Computed values

[PBEsol] Sr2PbGe3Sb3As [Cm]: formation energy from the elements = -0.33 eV per atom
[PBEsol] Ti2GaP [R-3m, No. 166]: wavenumber of the lowest-lying optical phonon at the Brillouin zone centre (negative if imaginary) = 157.6 cm-1